## AlEt3 adsorbed on hydroxylated monoclinic HfO2(-111), with 2.3 terminal OH and 2.3 bridging OH per nm², coverage 0.76 per nm², intact
r²SCAN+rVV10 results
remark: a bond of the surface opens
shortest C-Hf bond length between adsorbate and surface: 2.60 Å
shortest Al-O bond length between adsorbate and surface: 1.83 Å
largest Al-C bond length change upon adsorption: 0.126 Å